Calculated properties

Calculations on NbWMo2Ge8 (space group Pmmm) (-1% uniaxial strain along [100]) with r2SCAN meta-GGA yield a D(E) averaged from about 0.4 eV below to about 0.4 eV above E_F of 0.256 states/eV per atom.